Hf diffusion along the Σ3(111)[1-10] symmetric tilt GB in fcc Cu by RPBE (remark: the same calculation in r2SCAN missed its lab check) → Q = E_f + E_m along [1-10] (E_f = 0 if no defect must form) 1.41 eV, Q = E_f + E_m along [11-2] (E_f = 0 if no defect must form) 1.41 eV, activation energy difference relative to bulk diffusion, along the easiest direction -0.04 eV, activation energy of the triple product sδD_gb minus that of bulk diffusion (easiest direction) 0.00 eV
In diffusion along the Σ7 (21-30)[0001] symmetric tilt grain boundary in hcp Ru by RPBE (remark: the same calculation in r2SCAN missed its lab check; may depend on the cell's width) → Q = E_f + E_m along [4-510] (E_f = 0 if no defect must form) 4.25 eV, activation energy difference relative to bulk diffusion, along the easiest direction -1.12 eV, activation energy of the triple product sδD_gb minus that of bulk diffusion (easiest direction) -2.87 eV
diffusive transport of titanium along the Σ3[1-10](111) symmetric tilt GB in tungsten (bcc) by PBEsol (remark: the same calculation in r2SCAN missed its lab check) → Q = E_f + E_m along [1-10] (E_f = 0 if no defect must form) 2.50 eV, Q = E_f + E_m along [11-2] (E_f = 0 if no defect must form) 2.50 eV, activation energy difference relative to bulk diffusion, along the easiest direction -2.79 eV, activation energy of the triple product sδD_gb minus that of bulk diffusion (easiest direction) -2.61 eV
grain boundary diffusion of Ge along the Σ5 (210)[001] symmetric tilt grain boundary in fcc Rh by PBEsol (remark: the same calculation in r2SCAN missed its lab check; may depend on the cell's width) → Q = E_f + E_m along [1-20] (E_f = 0 if no defect must form) 2.52 eV, activation energy difference relative to bulk diffusion, along the easiest direction -1.60 eV, activation energy of the triple product sδD_gb minus that of bulk diffusion (easiest direction) -2.47 eV
F diffusion along the Σ9 (114)[1-10] symmetric tilt grain boundary in bcc Mo by r2SCAN (remark: this method missed its lab check) → Q = E_f + E_m along [1-10] (E_f = 0 if no defect must form) 0.80 eV, Q = E_f + E_m along [22-1] (E_f = 0 if no defect must form) 2.98 eV, activation energy difference relative to bulk diffusion, along the easiest direction 0.23 eV, activation energy of the triple product sδD_gb minus that of bulk diffusion (easiest direction) -2.55 eV
diffusion of Sn through the fcc Ir lattice by PBEsol (remark: the same calculation in r2SCAN missed its lab check) → Q_d, including any defect formation 4.21 eV